Sr2PdSe (R-3m) by DFT (PBEsol) (remark: doubtful) => ⟨ε_∞⟩ 11.66, static refractive index n(0) averaged over directions 3.414
B4CO4 (I-4) by DFT (PBEsol) => elastic Debye temperature θ_D 1426 K
CdHg2Zn2Se5 (Imm2) by DFT (r2SCAN) => V/N 26.5 Å^3/atom
Cd2MgHg2ZnS6 (Cm), -2% equibiaxial strain in (001) by hybrid DFT (HSE06) => computed minimum direct band gap 1.835 eV
Ba2InO3F (P4/nmm) by DFT (r2SCAN) (remark: without LO-TO splitting) => highest phonon wavenumber at q = 0 (without LO–TO splitting) 583 cm⁻¹
D022 MoNi3 by DFT (PBEsol) => frequency of the lowest Γ-point optical mode (negative values denote imaginary frequencies) 197.7 cm⁻¹
SrSiF6 (strontium hexafluorosilicate) (Fm-3m) by optB88-vdW => formation energy from the elements -3.57 eV/atom
W2IrPt (I4/mmm) by vdW-DF-cx => formation energy from the elements -0.25 eV/atom
Gd3RbTl2S6 (C2/m) by hybrid DFT (HSE06) => maximum local spin moment 7.018 Bohr magnetons
LiCaZnF6 (P312), in the unit cell of LiSrZnF6 by hybrid DFT (HSE06) (remark: doubtful: the run may have ended in a false, metastable or unconverged electronic or spin state) => frequency of the lowest Γ-point optical mode (negative values denote imaginary frequencies) -366.0 cm⁻¹
MgSnO3 (magnesium metastannate) (Imma) by DFT (r2SCAN) => static k value 17.5 [experiment: MgSnO3 (phase not stated): static permittivity = 33 (ceramic, 293 K, at 1 MHz)]
Ba2Sr2As2O (I4/mmm) by SevenNet-0 (machine-learned potential) (remark: without LO-TO splitting) => highest phonon wavenumber at q = 0 (without LO–TO splitting) 293 cm⁻¹